First-principles data

Task: estimate the r2SCAN result for Li6O2ClBr [P4/mmm] (-1% biaxial strain in the (001) plane).
Answer: cell volume per atom 12 Å3/atom

Q: What does SevenNet-l3i5+D3(BJ) (machine-learned potential) give for ordered In0.25Ga0.75Se0.75S0.25 [#156] (-1.2% isotropic strain within the (0001) plane)?
A: The energy relative to the unstrained structure is 2.433 meV per atom and the avg. in-plane stress (+ = tension) is -1.333 GPa.

Q: What does PBEsol give for sulvanite Cu3NbTe4 [P-43m]?
A: The formation energy is -0.3 eV per atom.

Task: estimate the vdW-DF-cx result for Td-WTe2 (applied [010]–[100] shear of +2.25%).
Answer: density of electronic states g(E) within roughly 0.4 eV on either side of the Fermi level 0.296 states/eV per atom

Task: estimate the rigid-ion Morse (force field) result for ordered Ba0.5Ca0.5TiO3 [#225] (+1% isotropic strain within the (110) plane).
Answer: lowest zone-centre optic mode frequency (negative when imaginary) 49.12 cm⁻¹

In the lab, unstrained BaTiO3 (tetragonal, P4mm) shows a smallest direct gap of 3.05 eV (single crystal, 298 K, from k^2 extrapolation, optical absorption edge).
Task: estimate the GW (G₀W₀@PBE) result for rhombohedral BaTiO3 (ε_biax = +3% in the (0001) plane, all other strains zero).
Answer: theoretical E_g^dir 5.117 eV

Task: estimate the PBE result for gallium aluminum arsenide (GaAl5As6) [#25] (-3% isotropic strain within the (001) plane).
Answer: a-axis length 3.935 Å, b-axis lattice constant 11.81 Å, cell parameter along the c axis 5.884 Å, calculated density 3.972 g/cc, average nearest-neighbor distance 2.456 Å and shortest As–neighbor distance in the first coordination shell 2.455 Å

Task: estimate the PBE result for an ultrathin sheet of scandium telluride (Sc2Te3) (remark: without LO-TO splitting).
Answer: highest-frequency Γ mode without LO–TO splitting 242 cm⁻¹

Q: What does LDA give for the Ir-Pd compound Ir3Pd [#221]?
A: The lowest zone-centre optic mode frequency (negative when imaginary) is 114.8 cm⁻¹.

Q: What does PBE give for LaSi2TaO8 [#119] (at a pressure of 5 GPa)?
A: The cell volume per atom is 12 Å3/atom.

Q: What does PBE give for hafnium tin oxide (Hf3SnO8) [#121]?
A: The calculated density is 9.482 g/cc, the average nearest-neighbor distance is 2.043 Å, the a-axis length is 5.092 Å, the cell parameter along the c axis is 10.56 Å and the Sn-site bond length averaged over the 4 nearest neighbours is 2.000 Å.

Q: What does PBE+D3(BJ) give for NbMo3S7Se [#156] (-0.5% isotropic strain within the (0001) plane)?
A: The cell volume per atom is 18 Å3/atom.